Simulation summary

fluorine adatom on oxygen-precovered iridium (211) (11.0 × 10¹⁴ O atoms/cm²), 1.09 nm² cell by r2SCAN+rVV10//rev-vdW-DF2 (remark: the same calculation in rev-vdW-DF2 missed its lab check on clean surfaces; the search may have missed a lower arrangement of the layer) => adsorption energy (negative if bound) -3.24 eV, change in adsorption energy from the clean surface (positive if weaker) 0.95 eV
*Zn(C2H5)F → *Zn(C2H5) + *F over Ru(0001) by harmonic transition-state theory on rev-vdW-DF2 (remark: this method missed its lab check on barriers) => log10 of the forward rate constant in s⁻¹ (200 °C) 12.0, log10 of the forward rate constant in s⁻¹ (300 °C) 12.2, log10 of the forward rate constant in s⁻¹ (400 °C) 12.4, log10 of the backward rate constant in s⁻¹ (300 °C, per site at unit coverages) 11.4, log10 of the reaction probability per collision from the gas (300 °C) 0.0